Calculated properties

amorphous HfO2 with 6.7 OH per nm², reaction O-[C4H12NSi]* + Hf(OiPr)4 → O-Hf(OiPr)3* + [C4H12NSi]OiPr (Hf(OiPr)4 = tetraisopropoxohafnium) at a full inhibitor layer of bis(dimethylamino)dimethylsilane (bound by SiMe2(NMe2)2 + H* → SiC4H12N* + C2H7N; 1.7 per nm²), 1.19 nm² cell | r2SCAN+rVV10 (remark: one patch of a glass that a learned potential made) | atoms-in-molecules (AIM) charge of the reacting Si atom at the transition state: 3.06 e | atoms-in-molecules (AIM) charge of the reacting Hf atom at the transition state: 2.68 e